First-principles data

Calculations on LiHgPS4 (I-4) with DFT-r2SCAN yield a one-dimensional r.m.s. amplitude of vibration of lithium atoms at 298 K of 0.166 angstrom, a one-dimensional r.m.s. amplitude of vibration of mercury atoms at 298 K of 0.173 angstrom, a one-dimensional r.m.s. amplitude of vibration of phosphorus atoms at 298 K of 0.113 angstrom and a one-dimensional r.m.s. amplitude of vibration of sulfur atoms at 298 K of 0.144 angstrom.
With DFT-r2SCAN, we obtain for Y2Ti2O5S2 (I4/mmm) a one-dimensional r.m.s. amplitude of vibration of yttrium atoms at 298 K of 0.068 angstrom, a one-dimensional r.m.s. amplitude of vibration of titanium atoms at 298 K of 0.063 angstrom, a one-dimensional r.m.s. amplitude of vibration of oxygen atoms at 298 K of 0.083 angstrom and a one-dimensional r.m.s. amplitude of vibration of sulfur atoms at 298 K of 0.074 angstrom.